Calculated properties

According to detailed balance with unit sticking on optB88-vdW//rev-vdW-DF2, CH3CH(CH3)NC(CH3)NC(CH3)CH3 adsorbed on Al/Cu-terminated θ-CuAl2(101) (remark: the same calculation in rev-vdW-DF2 missed its lab check on binding energies) has a log10(k_des/s⁻¹) at 200 °C of -4.2, a log10(k_des/s⁻¹) at 300 °C of 0.1 and a log10(k_des/s⁻¹) at 400 °C of 3.0.

According to detailed balance with unit sticking on optB88-vdW//rev-vdW-DF2, BF3 adsorbed on the Pt(111) surface (remark: the same calculation in rev-vdW-DF2 missed its lab check on binding energies) has a log10(k_des/s⁻¹) at 200 °C of 12.0, a log10(k_des/s⁻¹) at 300 °C of 12.3 and a log10(k_des/s⁻¹) at 400 °C of 12.5.

At the detailed balance with unit sticking on r2SCAN+rVV10//rev-vdW-DF2 level, TaCp(CO)4 adsorbed on N-terminated ε-TaN(10-11) (remark: the same calculation in rev-vdW-DF2 missed its lab check on binding energies) shows a log10(k_des/s⁻¹) at 200 °C of -27.1, a log10(k_des/s⁻¹) at 300 °C of -18.9 and a log10(k_des/s⁻¹) at 400 °C of -13.1.

According to detailed balance with unit sticking on optB88-vdW//rev-vdW-DF2, Ni(Me-amd)2 adsorbed on Al-terminated NiAl(100) (Me-amd: N,N'-dimethylacetamidinate) (remark: the same calculation in rev-vdW-DF2 missed its lab check on binding energies; some starts fell apart, so it may be short-lived) has a log10(k_des/s⁻¹) at 200 °C of -44.8, a log10(k_des/s⁻¹) at 300 °C of -32.9 and a log10(k_des/s⁻¹) at 400 °C of -24.6.

At the detailed balance with unit sticking on optB88-vdW//rev-vdW-DF2 level, Rh(EtCp)(cod) adsorbed on Rh(100) (cod: 1,5-cyclooctadiene) (remark: the same calculation in rev-vdW-DF2 missed its lab check on binding energies; an adsorbed state has a lower form, perhaps behind a barrier) shows a log10(k_des/s⁻¹) at 200 °C of -3.6, a log10(k_des/s⁻¹) at 300 °C of 0.1 and a log10(k_des/s⁻¹) at 400 °C of 2.7.